{"compound": "monoclinic gadolinium niobate", "system": "H at the O position (4-fold site), 12.5% H-doped", "method": "DFT (PBEsol)", "net spin moment of the cell [μB]": 13, "largest spin moment on one atom [μB]": 6.803}
{"compound": "HfTiGe₂O₈", "space_group": "Pmmm, orthorhombic", "system": "N at the O position (next to 2 Ge and 1 Ti), 1/32 substitution", "method": "DFT (PBEsol)", "net spin moment of the cell [μB]": 1, "largest spin moment on one atom [μB]": 0.687}
{"compound": "TlSnGaF6", "space_group": "P3", "system": "Ag substituting for Sn, 1 in 6", "method": "DFT (PBEsol)", "net spin moment of the cell [μB]": 1, "largest spin moment on one atom [μB]": 0.225}
{"compound": "rhombohedral LaGaO3", "space_group": "R-3c", "system": "Pb substituting for Ga, 1 in 8", "method": "DFT-LDA", "net spin moment of the cell [μB]": 0.925, "largest spin moment on one atom [μB]": 0.230}
{"compound": "Ca6SnO8", "space_group": "Fm-3m", "system": "Bi substituting for Sn, 1 in 4", "method": "DFT-LDA", "net spin moment of the cell [μB]": 0.999, "largest spin moment on one atom [μB]": 0.155}
{"compound": "gamma-nickel orthosilicate", "system": "Pd at the Ni position, 1/8 substitution", "method": "GAM", "remark": "doubtful", "net spin moment of the cell [μB]": 12}
{"compound": "BaMgO2", "space_group": "P3121", "system": "neutral Ba vacancy, 36-atom cell", "method": "mBEEF", "net spin moment of the cell [μB]": 2, "largest spin moment on one atom [μB]": 0.311}
{"compound": "CsLiTeCl6", "space_group": "P312", "system": "neutral Cl vacancy, 27-atom cell", "method": "DFT (PBEsol)", "net spin moment of the cell [μB]": 1, "largest spin moment on one atom [μB]": 0.355}
{"compound": "Sc₃InAl₃N₇", "space_group": "Cm, monoclinic", "system": "Pb at the Sc position (site 3 of 3), 1/9 substitution", "method": "r2SCAN+rVV10", "net spin moment of the cell [μB]": 1, "largest spin moment on one atom [μB]": 0.188}
{"compound": "Ca₄GeSe₅", "space_group": "I4, tetragonal", "system": "neutral H interstitial defect, periodic cell with 30 atoms", "method": "DFT (PBEsol)", "remark": "doubtful", "net spin moment of the cell [μB]": 0.333, "largest spin moment on one atom [μB]": 0.034}
{"compound": "Ca₂RuAg₃O₆", "space_group": "C2/m, monoclinic", "system": "Cd at the Ag position (3-fold site), 1/9 substitution", "method": "r2SCAN0", "remark": "not the ground state", "net spin moment of the cell [μB]": 8, "largest spin moment on one atom [μB]": 1.974}
{"compound": "InGa₄AsSb₄", "space_group": "Cm, monoclinic", "system": "neutral missing Ga atom (site 2 of 4), periodic cell with 30 atoms", "method": "DFT-LDA", "remark": "doubtful", "net spin moment of the cell [μB]": 0.000, "largest spin moment on one atom [μB]": 0.000}
{"compound": "Sr₂InSbO₆", "space_group": "C2/m, monoclinic", "system": "neutral missing Sr atom, periodic cell with 30 atoms", "method": "r2SCAN+D4", "net spin moment of the cell [μB]": 2, "largest spin moment on one atom [μB]": 0.354}
{"compound": "TaCo₂", "space_group": "Fd3̄m, cubic", "system": "W at the Ta position, 1/8 substitution", "method": "DFT-LDA", "remark": "doubtful", "net spin moment of the cell [μB]": 2.804}
{"compound": "Rb₂OsF₂Br₄", "space_group": "C2/m, monoclinic", "system": "Ga at the Os position, 1/4 substitution", "method": "DFT (r2SCAN)", "net spin moment of the cell [μB]": 7, "largest spin moment on one atom [μB]": 1.320}
{"compound": "FeBi2F8", "space_group": "C2/m", "system": "neutral F vacancy (2-fold site), 33-atom cell", "method": "r2SCAN+rVV10", "net spin moment of the cell [μB]": 13, "largest spin moment on one atom [μB]": 3.748}
{"compound": "gadolinium titanate pyrochlore", "system": "Ce at the Gd position, 1/8 substitution", "method": "DFT (PBEsol)", "remark": "doubtful", "net spin moment of the cell [μB]": 34, "largest spin moment on one atom [μB]": 6.737}
{"compound": "V₂Sn₂S₅Se₃", "space_group": "Pm, monoclinic", "system": "Cl at the Se position (site 2 of 3), 1/6 substitution", "method": "DFT (r2SCAN)", "net spin moment of the cell [μB]": 4.953, "largest spin moment on one atom [μB]": 1.508}
{"compound": "ZnAg₅Nb₂S₈", "space_group": "C222, orthorhombic", "system": "pair in the far arrangement", "method": "DFT (PBEsol)", "remark": "doubtful: the moment doesn't fit the electron count, so bands are partly filled on this k-mesh", "net spin moment of the cell [μB]": 1.75, "largest spin moment on one atom [μB]": 0.224}
{"compound": "SrCaAl₄O₈", "space_group": "Imm2, orthorhombic", "system": "neutral Al interstitial, periodic cell with 42 atoms", "method": "r2SCAN+D3(BJ)", "net spin moment of the cell [μB]": 1, "largest spin moment on one atom [μB]": 0.072}
{"compound": "rutile nickel(II) fluoride", "system": "In at the Ni position, 1/8 substitution", "method": "r2SCAN+rVV10", "remark": "doubtful: the moment doesn't fit the electron count, so bands are partly filled on this k-mesh", "net spin moment of the cell [μB]": 1.317, "largest spin moment on one atom [μB]": 1.715}
{"compound": "InGaB₂N₄", "space_group": "I4̄2m, tetragonal", "system": "neutral missing N atom, periodic cell with 32 atoms", "method": "DFT (r2SCAN)", "net spin moment of the cell [μB]": 1, "largest spin moment on one atom [μB]": 0.110}
{"compound": "AgAuCl4", "system": "neutral Cl vacancy (1-fold site) in a sheet, 36-atom cell", "method": "DFT (r2SCAN)", "net spin moment of the cell [μB]": 1, "largest spin moment on one atom [μB]": 0.363}
{"compound": "CsNa₂H₂F", "space_group": "Immm, orthorhombic", "system": "neutral missing F atom, periodic cell with 30 atoms", "method": "DFT (r2SCAN)", "net spin moment of the cell [μB]": 1, "largest spin moment on one atom [μB]": 0.023}